{"formula": "non-crystalline Al2O3 with 7.2 surface OH groups per square nanometer", "case": "reaction O-H* + Hf(NO3)4 → O-Hf(NO3)3* + HNO3, 1.11 nm² surface unit cell, gas-phase pressure of 10 Pa", "xc": "transition-state theory on rev-vdW-DF2//r2SCAN+rVV10", "remark": "not checked against measurements; one patch of a glass that a learned potential made; other bonds change too; the slab has a lower form", "E_a for desorption of the gaseous product (Arrhenius, 250 °C) [eV]": 0.43, "log10 of the desorption rate constant of the gaseous product in s⁻¹ at 250 °C": 12.5}
{"formula": "orthorhombic Ru2Si", "sg": "No. 62", "xc": "LAK", "remark": "not checked against measurements", "spin-summed Fermi surface area [Å⁻²]": 24.6, "⟨v_F⟩ [×10⁵ m/s]": 3.42, "density of states at the Fermi level [states/(eV atom)]": 0.723}
{"formula": "cerium-doped ZrO2 in the polar Pca2_1 phase, Ce on 6.25% of cation sites", "case": "biaxially strained (0%) (001) film, one Zr30Ce2O64 special quasi-random supercell, monodomain state, direction 1 the long axis and direction 3 the polar axis, with P measured from fluorite", "xc": "PBEsol", "remark": "not checked against measurements", "elastic constant C44 [GPa]": 79, "elastic constant C55 [GPa]": 79, "elastic constant C66 [GPa]": 113}
{"formula": "reaction AlCpCl2* → AlCpCl* + Cl* on Al/Ni-terminated NiAl(110)", "xc": "RPBE//rev-vdW-DF2", "remark": "this method puts whole depositions too far uphill", "ΔE_rxn (species adsorbed separately) [eV]": 0.26}
{"formula": "TiN (100), bare", "case": "reaction MoCp2H2 → MoH2(C5H5)* + C5H5* (MoCp2H2 = bis(cyclopentadienyl)dihydridomolybdenum) at a full inhibitor layer of acetylacetone (enol) (bound by Hacac → C5H7O2* + ½ H2; 3.4 per nm²), less one molecule per cell,, 1.78 nm² surface unit cell, gas-phase pressure of 10 Pa", "xc": "transition-state theory on rev-vdW-DF2//r2SCAN+rVV10", "remark": "not checked against measurements; a structure isn't fully relaxed; from a constrained structure, not a true saddle; its electronic state is in doubt; with estimated vibrations", "E_a(from adsorbed state, 250 °C) in the Arrhenius rate law [eV]": 3.83, "log10[k(250 °C)/s⁻¹] for the adsorbed precursor state reacting": -24.6, "log10 of the reactive sticking probability at 250 °C": -38.5}
{"formula": "amorphous In-Ga-Zn oxide (In:Ga:Zn = 2:3:1)", "case": "Ga atom (bonded to 4 O; 3.94 Å from the defect) at interstitial H (charge +1; as a hydroxyl; nearest metals Ga at 2.4 Å, In at 2.4 Å, Zn at 2.5 Å, Ga at 2.6 Å and Ga at 2.9 Å)", "xc": "LAK on r2SCAN geometries", "remark": "such values missed their lab check; a learned potential made the glass", "⁷¹Ga C_Q [MHz]": -14.3}
{"formula": "isolated neutral S–V diatomic system", "case": "energies in the center-of-mass system, collision at zero impact parameter, lowest state found", "xc": "scalar-relativistic CCSD(T)", "remark": "not checked against measurements; less sure, as one determinant describes the pair poorly", "closest-approach distance at 30 eV [Å]": 1.174}
{"formula": "gas-phase ion-pair dissociation e⁻ + MoO2I → MoO2⁺ + I⁻ + e⁻", "xc": "CCSD(T)//ωB97X-D3(BJ)", "remark": "not checked against measurements; some of this molecule's thresholds have a large triples correction", "thermodynamic threshold energy at 0 K [eV]": 8.77}
{"formula": "unsaturated bond on a Ga atom bonded to three N atoms, close to the interface of HfO2 on GaN(0001)", "case": "0.7 Å inside GaN from interface 1, HfO2/GaN on the (0001) Ga face", "xc": "TASK", "remark": "one site in one model; the same calculation in HSE06 failed its lab check on Si and SiC", "spacing of the (q/q−1) and (q+1/q) charge transition levels, U_eff = ε(q/q−1) − ε(q+1/q), at q = 0 [eV]": 0.67}
{"formula": "isolated neutral F–As diatomic system", "case": "lowest-energy state found, classical scattering from the repulsive branch, as a function of c.m. collision energy", "xc": "scalar-relativistic MP2", "remark": "not checked against measurements; less sure, as one determinant describes the pair poorly", "transport cross-section σ_tr at E = 3000 eV [Å²]": 0.331}
{"formula": "carbon-bridged OSG (SiCOH) with bridging CH2:O = 1:3 (model Si32C16O48H32)", "case": "one Xe atom, bottleneck geometry for a single cell: centre to nearest atom of the empty glass 1.61 Å, ring composition 8 Si, 2 C and 6 O, shortest guest–glass separation Xe···O 2.93 Å", "xc": "r2SCAN+rVV10", "remark": "the glass is a bond-switching model", "length of the jump through the saddle point [Å]": 7.5, "largest shift in position of a glass atom from before to after the hop [Å]": 0.8, "barrier height of that single hop above the higher of its two minima, at coarser numerical settings [eV]": 1.22, "saddle-point energy of that single hop relative to its lower-energy endpoint (lower-precision settings) [eV]": 1.63}
{"formula": "aqueous conversion of [TeO(OH)2(H2O)] (seesaw, singlet) to [Te(OH)4] (seesaw, singlet)", "case": "H₂O(l) used to balance the equation", "xc": "PBE0-D3(BJ)/SMD//B3LYP-D4 with no outer waters", "remark": "not checked against measurements", "Gibbs energy change under standard-state conditions at 25 °C [kJ mol⁻¹]": 0.6}
{"formula": "α-quartz silica", "case": "C_O, net magnetization 0 μB (q = +2), 1 μB (q = +1)", "xc": "HSE06", "remark": "one charge is never the lowest (negative U); such barriers missed their lab check, and real ones can be far lower", "ΔE_b for hole capture, q = +1 (classical, from potential energy curves along the configuration coordinate) [eV]": 0.09, "nonradiative hole capture barrier in the Marcus approximation, charge state +1 before capture [eV]": 0.08}
{"formula": "a-In–Ga–Zn–O with cation ratio In:Ga:Zn = 4:1:1", "case": "O atom (bonded to 3 In; 3.83 Å from the defect) at interstitial H (charge -1; as H on metal; nearest metals Zn at 1.7 Å, In at 2.1 Å, Ga at 2.2 Å, In at 3.2 Å and In at 3.7 Å)", "xc": "HSE06 on r2SCAN geometries", "remark": "such values missed their lab check; a learned potential made the glass; usually not the lowest form at this charge; includes a lasting rearrangement of the glass", "¹⁷O quadrupole coupling C_Q (eQV_zz/h) [MHz]": 5.84}
{"formula": "gaseous CH2=C=CH2", "case": "name: allene", "xc": "r2SCAN-D4//ωB97X-D3(BJ)", "adiabatic ionization energy [eV]": 9.30}
{"formula": "SiI2OC(CH3)(CHC(CH3)(O)) adsorbed on Ru/Si-terminated CsCl-type RuSi(110)", "xc": "RPBE//rev-vdW-DF2", "remark": "the same calculation in rev-vdW-DF2 missed its lab check", "ΔE_f (references: CH4(g), H2O(g), SiH4(g), HI(g), H2(g)) [eV]": 4.42}